1. Li$_2$Mg$_4$S$_5$ (lithium magnesium sulfide) in P$\bar{3}$m1: r2SCAN meta-GGA D$_{calc}$ 2.43 g/cc, energy above the lowest-energy combination of other phases 17 meV per atom, cohesive energy 3.87 eV atom⁻¹
2. cerium(IV) silicate (CeSiO$_4$) in I4$_1$/amd: r²SCAN+rVV10 magnetic moment 0.00 μB/atom
3. CsSb$_2$F$_7$ in C2: PBE0 enthalpy of formation -2.55 eV atom⁻¹
4. intermetallic Ba$_2$Bi in I4/mmm: r²SCAN+rVV10 average volume per atom 44.3 Å^3/atom
5. In$_3$AsSe$_2$S in Pmn2$_1$: HSE06+D3 theoretical minimum vertical gap between the valence and conduction bands 1.73 eV, D$_{calc}$ 5.33 g/cc, energy above the lowest-energy combination of other phases 22 meV per atom
6. ZnAu2Cl4 in I-4: r²SCAN, static, by perturbation theory static powder SHG coefficient 11.12 pm/V, zero-frequency NLO coefficient d for co-polarized fields, maximized over direction 15.20 pm/V
7. Ca$_2$CdP$_2$ (calcium cadmium phosphide) in Cmc2$_1$: r2SCAN meta-GGA incompressibility 53 GPa
8. Ca$_3$AgSi$_5$ (calcium silver silicide) in P$\bar{6}$2m: r2SCAN meta-GGA magnetic moment 0.00 μB/atom
9. CsSrBiCl$_6$ (cesium strontium bismuth chloride) in P312: r²SCAN+rVV10 average volume per atom 37.5 Å^3/atom
10. ZnIr2Se4 in Fd-3m: r²SCAN+rVV10 enthalpy of formation -0.47 eV atom⁻¹
11. LiMg$_2$Pd$_2$Sb$_2$ (lithium magnesium palladium antimonide) in P$\bar{4}$m2: r2SCAN meta-GGA D$_{calc}$ 6.49 g/cc, energy above the lowest-energy combination of other phases 14 meV per atom, cohesive energy 3.29 eV atom⁻¹, DOS at E$_F$ 0.23 per eV per atom
12. rhombohedral perovskite mercury titanate in R$\bar{3}$c: r2SCAN meta-GGA (remark: without LO-TO splitting) highest-frequency Γ mode without LO–TO splitting 759 cm^-1